Computed values

SrAg₂S₂ [P3̄m1, No. 164], Pb dopant on a Sr site, 1 out of 9 by DFT-r2SCAN -> lattice constant a 4.282 Å, lattice constant c 7.028 Å, mean distance from the doped site to its 6 nearest neighbours 2.998 Å, change in volume per atom 0.086 %
HfPt₂O₆ [P3̄1m, No. 162] by DFT-PBEsol -> volume 11 Å³/atom
Zr₃NbS₈ [R3̄m, No. 166], neutral vacant S site (next to 1 Nb and 2 Zr), 24 atoms per supercell, pure elements as reference by DFT-HSE06 (remark: doubtful: it includes the strain energy of another functional's geometry) -> defect formation energy 3.0 eV
ordered InP₀.₂₅As₀.₇₅ [R3̄m, No. 166], (101̄0) facet, slab thickness = 3.4 Å by SG4 -> work function 4.4 eV